## NaSnBr3 (Cmc21), sheet, 1 layer
HSE06 results
theoretical E_g^dir: 3.331 eV

## ZrTaSi (#129)
PBEsol results
remark: without LO-TO splitting
highest-frequency Γ mode without LO–TO splitting: 358 1/cm

## La₂Ni₂O₅ (#15), Se at the O position (4-fold site), sublattice concentration 1/20
PBEsol results
remark: doubtful: the moment doesn't fit the electron count, so bands are partly filled on this k-mesh
electronic DOS in a window of about ±0.4 eV centered on the Fermi energy: 0.277 states/eV per atom
spin polarisation near the Fermi level: -40.30 %
net spin magnetisation per cell: 5.368 Bohr magnetons
largest single-site spin moment (m_max): 1.046 Bohr magnetons

## Mn₂Pt₃Ni₅ (#123)
PBEsol results
bulk modulus B: 205 GPa

## CdInPS (R3m)
LDA results
theoretical widest band gap in the vicinity of the Fermi level: 0.510 eV
theoretical E_LUMO − E_HOMO: 0.510 eV

## AgBC₄N₄ (#215)
HSE06 results
remark: doubtful: two programs disagree under PBEsol
transverse elastic wave velocity in the polycrystal: 1.518 km s⁻¹
θ_D from elastic constants: 191.5 K

## Ba₂IrCu (#160)
HSE06 results
electronic DOS in a window of about ±0.4 eV centered on the Fermi energy: 0.508 states/eV per atom

## CaO4Cl2, neutral O vacancy in a sheet, 28-atom cell
r2SCAN results
remark: doubtful
electron affinity (EA): 1.7 eV

## LiSbF6 (R-3), (10-10) surface, 4.5 Å film
HISS+SOC results
remark: doubtful: it includes the strain energy of another functional's geometry
surface energy σ: 1.6 J m-2

## CaCr2HfO6 (R3), neutral Cr vacancy (site 2 of 2), 40-atom cell, from the pure elements
r²SCAN+rVV10 results
remark: doubtful: it includes the strain energy of another functional's geometry
defect formation enthalpy ΔH_f: 5.9 eV

## AuAgTe4 (P2/c), neutral Te vacancy (4-fold site), 24-atom cell, from the pure elements
PET-MAD-S 1.6 (machine-learned potential) results
defect formation enthalpy ΔH_f: 1.1 eV

## Ti₄Co₃Pd (#166), neutral Pd vacancy, supercell size: 32 atoms, reference: pure elements
r²SCAN+rVV10 results
defect formation enthalpy ΔH_f: 1.7 eV

## ScPt9Sn2 (P4/mmm), Ge substituting for Sn, 1 in 4
r2SCAN results
lattice parameter a: 3.994 Å
unit-cell parameter c: 12.03 Å
mean dopant–neighbour distance over the 12 closest atoms: 2.817 Å
relative change in volume per atom: -0.726 %

## Ba3Ga2Ge2 (Immm), (010) surface, 12.4 Å film
WC results
work function: 2.0 eV

## CsRbAu₂S₄ (#83)
r2SCAN results
ΔH_f: -0.7 eV per atom

## MoCr₄Ir (#216), Co at the Ir position, sublattice concentration 1/4
PBEsol results
lattice parameter a: 6.640 Å
mean dopant–neighbour distance over the 16 closest atoms: 2.768 Å
relative change in volume per atom: -0.735 %

## Mo₃VSe₈ (#187), Ga at the Mo position (site 2 of 2), sublattice concentration 1/9
SevenNet-0 (machine-learned potential) results
remark: doubtful: it includes the strain energy of another functional's geometry
ΔE_sub: 2.2 eV

## RhPt₂Bi₄, film, in (001) orientation,, ~12 Å thick, indexed on the ordered crystal's axes, outermost Bi replaced by Sn
MGGAC results
electronic DOS in a window of about ±0.2 eV centered on the Fermi energy: 0.529 states/eV per atom

## keatite (SiO₂), P at the Si position (site 1 of 2), sublattice concentration 1/12
r2SCAN results
ΔE_sub: 6.3 eV

## Ag₇Al₃ (#2)
EAM (force field) results
bulk modulus B: 99 GPa

## Mg₄CuZn (#97), (100) surface plane, thickness t = 13.1 Å
optB88-vdW results
theoretical bandgap energy: 0.0 eV

## Cd₄ZnO₅ (#160), (112̄0) surface plane, thickness t = 3.5 Å
HISS results
remark: doubtful: it includes the strain energy of another functional's geometry
surface energy σ: 0.6 J m-2

## CrWN₂ (#160), (112̄0) surface plane, thickness t = 8.5 Å
BEEF-vdW results
remark: not the ground state; doubtful: it includes the strain energy of another functional's geometry
surface energy σ: 2.0 J m-2

## Hf₅ZrCoIn₂ (#38)
r2SCAN results
ΔH_f: -0.3 eV per atom